First-principles data

With r²SCAN+rVV10, we obtain for a C atom (bonded to 3 H and Al; one of 2 alike) of intact adsorbed AlHMe2 on amorphous SiO2 surface with OH at an areal density of 4.1 nm⁻² (θ = 0.69 nm⁻²) (remark: one small patch, and a learned potential made the glass; the surface is metastable, as it has a lower form; at best metastable, as a reacted form is lower) a carbon–hydrogen bond length of 1.09 Å, a carbon–aluminum bond length of 1.95 Å and a perpendicular height above the outermost heavy atom of the adsorbate-free substrate of 2.8 Å.
With ωB97X-D3(BJ), we obtain for gaseous Mo(OEt)⁺ (quintet, cation of: ethoxomolybdenum) a molybdenum–oxygen distance of 1.796 Å.
With ωB97X-D3(BJ), we obtain for the abstraction Zn(C2H5)2(g) + Cl(g) → Zn(C2H4)(C2H5)(g) + HCl(g) a molar reaction entropy ΔrS at T = 298 K and p = 1 bar of 24.3 J/(mol K) and a ZPE correction to ΔH_rxn of -19.6 kJ mol⁻¹.
With r²SCAN+rVV10, we obtain for a 6-atom Pd cluster on bare monoclinic HfO2(-111) (lowest heaped or upright form) a closest Pd···Pd contact within the cluster of 2.54 Å, a closest contact with a surface O atom of 2.04 Å, a total Bader charge of the cluster of -0.03 e, a μ_spin(cluster), Hirshfeld of 0.0 μB and an adhesion energy from a single-point free-cluster reference at the supported geometry (positive if bound) of 6.82 eV.
With harmonic transition-state theory on optB88-vdW//rev-vdW-DF2, we obtain for *MoOBr4 → *MoOBr3 + *Br over Mo(321) (remark: the same calculation in rev-vdW-DF2 missed its lab check on barriers) a log10(k1/s⁻¹), forward step, T = 200 °C of 12.1, a log10(k1/s⁻¹), forward step, T = 300 °C of 12.1, a log10(k1/s⁻¹), forward step, T = 400 °C of 12.1, a log10 of the reverse rate coefficient in s⁻¹ per surface site at 300 °C, for unit coverages of the reacting species of -9.2 and a log10 of the reactive uptake coefficient per gas-surface collision at T = 300 °C of 0.0.
With PBEsol on rescaled r²SCAN geometries, we obtain for a free-standing 0.62 nm thick (100) film of Au (Fm-3m) (3 atomic layers, 300 K, current along [011]) (remark: not checked against measurements) a ballistic conductance per unit width at E − EF = -0.2 eV of 7.49 G₀/nm, a ballistic conductance per unit width at E − EF = -0.1 eV of 7.68 G₀/nm, a ballistic conductance per unit width at E − EF = +0.1 eV of 7.97 G₀/nm and a ballistic conductance per unit width at E − EF = +0.2 eV of 8.19 G₀/nm.
Calculations on an O atom (bonded to 4 Zn; 3.26 Å from the defect) at an O vacancy (charge +2; the missing O was bonded to 1 Ga and 3 Zn; nearest metals Zn at 2.3 Å, Zn at 2.4 Å, Ga at 2.7 Å, Zn at 2.7 Å and Zn at 3.2 Å) in amorphous Ga-Zn oxide (Ga:Zn = 1:5) with DFT-r2SCAN (remark: not checked against measurements; a learned potential made the glass; without the cell's charged background, about 0.2 eV higher per unit of positive charge; with the core hole its sign may differ) yield an initial-state O 1s binding energy relative to the average for oxygen in the defect-free film of 0.24 eV and an initial-state oxygen 1s core-electron binding energy minus that of the same atom without the defect of 0.37 eV.
Calculations on an interstitial Ta atom (Ta_i) in beta-Si3N4 (charge +1, spin 1, about S6 symmetry, nucleus: N with 3 Si at 1.76 to 1.77 Å and 1 Ta at 2.41 Å, 2.41 Å from the atom with the most spin, mean of 6 alike) with DD-PBE0 on HSE06 geometries yield an isotropic part of the nitrogen-14 hyperfine tensor of -0.67 MHz, a ¹⁴N anisotropic hyperfine constant b (A∥ = a + 2b) of -0.17 MHz, a ¹⁴N quadrupole coupling constant e²qQ/h of -1.31 MHz and a net spin within the atom's Voronoi cell of 0.027 electrons.
With DFT-r2SCAN, we obtain for a Si dangling bond (backed by one Ge, one O and one Si) near the interface of HfO2/SiO2 on Si0.75Ge0.25(001) strained to Si (0.6 Å into the Si0.75Ge0.25 from interface 1, the upper (001) face of Si0.75Ge0.25 against SiO2, total charge 0, reaction: Si-H + HCl → Si-Cl + H2) (remark: one path at one site in one model; an end point may not be fully relaxed; only H's modes are counted, with one too many at the saddle; not checked against measurements) a ZPE correction to the forward barrier (H) of 0.000 eV, a change in forward barrier height due to zero-point energy, deuterated of 0.000 eV, a ΔZPE of the reverse barrier with hydrogen of 0.068 eV, a ΔZPE of the reverse barrier with deuterium of 0.048 eV, a ΔE_ZPE (reaction, H) of -0.068 eV and a ZPE correction to ΔE_rxn with D in place of H of -0.048 eV.
With r²SCAN+rVV10//rev-vdW-DF2, we obtain for OH on MnP-type RhSi(011), Si-terminated, in the b < a < c axis setting (remark: the same calculation in rev-vdW-DF2 missed its lab check) a ΔE_form (ref. H2O(g) and H2(g)) of -1.35 eV.
With DLPNO-CCSD(T)/CBS//B3LYP-D4 plus ωB97M-V/SMD solvation, we obtain for the aqueous oxidation of the Si-C bond of Si(OH)3-CH3 (a cluster model of a low-k organosilicate) by HO2⁻ (multistep oxidation in 1 M etchant with 3 extra explicit solvent waters) (remark: this method missed its lab check; the change with temperature is unreliable) a log10(k_Eyring/s⁻¹) per bond at 80 °C with 1 mol/L etchant of -3.2.
With r²SCAN+rVV10//rev-vdW-DF2, we obtain for SiHCH3(ads) on hex. MoSi2(10-11) (Si-term.) (remark: the same calculation in rev-vdW-DF2 missed its lab check) an E_f [CH4(g)/SiH4(g)/H2(g) reference] of -0.73 eV.